Calculated properties

gaseous Pd(CO), name: carbonylpalladium / ωB97X-D3(BJ) / Hirshfeld charge q(Pd) 0.18 e / charge on the carbonyl ligand from Hirshfeld population analysis -0.18 e
gaseous Pd(O2CH)⁻, singlet, rearranged, anion of: (formato)palladium / ωB97X-D3(BJ) / Hirshfeld charge q(Pd) -0.15 e
gaseous Pd(hfac)⁻, singlet, anion of: (hexafluoroacetylacetonato)palladium / ωB97X-D3(BJ) / Hirshfeld charge q(Pd) 0.00 e / Hirshfeld charge on the hexafluoroacetylacetonato ligand -1 e
gaseous Pd(OAc)⁺, singlet, cation of: (acetato)palladium / ωB97X-D3(BJ) / Hirshfeld charge q(Pd) 0.90 e / Hirshfeld charge on the acetato ligand 0.10 e
gaseous Pd(OAc), name: (acetato)palladium / ωB97X-D3(BJ) / Hirshfeld charge q(Pd) 0.49 e / Hirshfeld charge on the acetato ligand -0.49 e / net Hirshfeld spin population at the Pd site 0.81 / Hirshfeld spin population on the acetato ligand 0.19
gaseous PdH2⁺, doublet, rearranged, cation of: palladium dihydride / ωB97X-D3(BJ) / Hirshfeld charge q(Pd) 0.86 e / Hirshfeld net atomic charge on each hydrogen 0.07 e / net Hirshfeld spin population at the Pd site 0.94 / Hirshfeld spin population on each H atom 0.03
gaseous PdOCl⁻, triplet, anion of: chlorooxopalladium / ωB97X-D3(BJ) / Hirshfeld charge q(Pd) 0.19 e / Hirshfeld charge q(O) -0.54 e / Hirshfeld charge q(Cl) -0.65 e / net Hirshfeld spin population at the Pd site 0.93 / net Hirshfeld spin population at the O site 0.99 / net Hirshfeld spin population at the Cl site 0.08
gaseous PdH2⁻, doublet, anion of: palladium dihydride / ωB97X-D3(BJ) / Hirshfeld charge q(Pd) -0.08 e / Hirshfeld net atomic charge on each hydrogen -0.46 e / net Hirshfeld spin population at the Pd site 0.92 / Hirshfeld spin population on each H atom 0.04
gaseous Pd(OH), name: hydroxopalladium / ωB97X-D3(BJ) / Hirshfeld charge q(Pd) 0.41 e / q_Hirshfeld(OH) -0.41 e / net Hirshfeld spin population at the Pd site 0.84 / Hirshfeld N_α − N_β for the hydroxo ligand 0.16
gaseous Pd(O2CH)2⁺, doublet, cation of: bis(formato)palladium / ωB97X-D3(BJ) / Hirshfeld charge q(Pd) 1.13 e / Hirshfeld charge on each formato ligand -0.07 e / net Hirshfeld spin population at the Pd site 0.87 / Hirshfeld spin population on each formato ligand 0.06
gaseous Pd(allyl)H, name: (allyl)hydridopalladium / ωB97X-D3(BJ) / Hirshfeld charge q(Pd) 0.43 e / q_Hirshfeld(allyl) -0.21 e / partial charge (Hirshfeld) of the lone H on central Pd -0.22 e
gaseous Pd(acac)2⁺, doublet, cation of: bis(acetylacetonato)palladium / ωB97X-D3(BJ) / Hirshfeld charge q(Pd) 0.70 e / least positive Hirshfeld charge on one acetylacetonato ligand -0.11 e / most positive Hirshfeld charge on one acetylacetonato ligand 0.41 e / net Hirshfeld spin population at the Pd site 0.05 / lowest Hirshfeld spin population on one acetylacetonato ligand 0.01 / highest Hirshfeld spin population on one acetylacetonato ligand 0.93